Simulation summary

crystal & system & theory & remark & result \\
\hline
an O vacancy with added N near the interface of SiO2 on the polar faces of GaN & 0.7 Å into the amorphous SiO2 from interface 1, the Ga face, (0001), of GaN against SiO2 & TASK & one site in one model; the same calculation in HSE06 missed its lab check & 0/-1 trap level above the GaN valence band edge 1.42 eV \\
Ga dangling bond (backed by three N) with added SH near the interface of HfO2 on GaN(0001) & 0.7 Å from the HfO2/Ga-face GaN(0001) interface (interface 1), on the GaN side & TASK & one site in one model; one charge is only metastable; a lower structure may be missing; the passivant also bonds to other atoms; its depth differs with its charge; the same calculation in HSE06 missed its lab check & +1/0 trap level above the GaN valence band edge -0.27 eV \\
an N vacancy near the interface of Al2SiO5 on GaN(0001) & 0.8 Å into the GaN from interface 2, the N face, (000-1), of GaN against Al2SiO5 & TASK & one site in one model; one charge is only metastable; the same calculation in HSE06 missed its lab check & -1/-2 trap level above the GaN valence band edge 3.87 eV; -2/-3 trap level above the GaN valence band edge 4.11 eV \\
missing N atom near the interface of a Si3N4 film on GaN(1-100) & interface 2, 1.6 Å into GaN, 4×Ga coordination & r2SCAN & one site in one model; the same calculation in HSE06 missed its lab check & +1/0 trap level above the GaN valence band edge 2.25 eV; 0/-1 trap level above the GaN valence band edge 2.36 eV \\